{"formula": "BiCoO3", "sg": "Pnma, No. 62", "xc": "r2SCAN+U", "stabilisation energy of spiral magnetic order with respect to the lowest-energy collinear order [meV per magnetic atom]": 0.0, "share of the cost of twisting the spins removed by exchange frustration [%]": 20, "deviation from collinearity of the nearest mutually rotated spins in the spin spiral [°]": 0.00, "magnitude of the spin-spiral wave vector q [° per nm]": 0}
{"formula": "Na3Cu2FeO6", "sg": "C2/m, No. 12", "xc": "r2SCAN+U", "stabilisation energy of spiral magnetic order with respect to the lowest-energy collinear order [meV per magnetic atom]": 0.2}
{"formula": "Sr5Cr3F19", "sg": "P1, No. 1", "xc": "r2SCAN", "stabilisation energy of spiral magnetic order with respect to the lowest-energy collinear order [meV per magnetic atom]": 0.0, "deviation from collinearity of the nearest mutually rotated spins in the spin spiral [°]": 0.00, "magnitude of the spin-spiral wave vector q [° per nm]": 0}
{"formula": "NiWO4", "sg": "P2/c", "xc": "r2SCAN+U", "stabilisation energy of spiral magnetic order with respect to the lowest-energy collinear order [meV per magnetic atom]": 0.0, "share of the cost of twisting the spins removed by exchange frustration [%]": 5, "deviation from collinearity of the nearest mutually rotated spins in the spin spiral [°]": 0.00, "magnitude of the spin-spiral wave vector q [° per nm]": 0}
{"formula": "SnVO(PO4)", "sg": "P-1", "xc": "r2SCAN+U", "stabilisation energy of spiral magnetic order with respect to the lowest-energy collinear order [meV per magnetic atom]": 0.0, "deviation from collinearity of the nearest mutually rotated spins in the spin spiral [°]": 0.00, "magnitude of the spin-spiral wave vector q [° per nm]": 0}
{"formula": "Ruddlesden–Popper Sr3V2O7", "sg": "I4/mmm", "xc": "r2SCAN+U", "stabilisation energy of spiral magnetic order with respect to the lowest-energy collinear order [meV per magnetic atom]": 0.0, "share of the cost of twisting the spins removed by exchange frustration [%]": 100, "deviation from collinearity of the nearest mutually rotated spins in the spin spiral [°]": 0.00, "magnitude of the spin-spiral wave vector q [° per nm]": 0}
{"formula": "ZrFe4Al8", "sg": "I4/mmm, No. 139", "xc": "r2SCAN", "stabilisation energy of spiral magnetic order with respect to the lowest-energy collinear order [meV per magnetic atom]": 0.0, "share of the cost of twisting the spins removed by exchange frustration [%]": 5, "deviation from collinearity of the nearest mutually rotated spins in the spin spiral [°]": 0.00, "magnitude of the spin-spiral wave vector q [° per nm]": 0}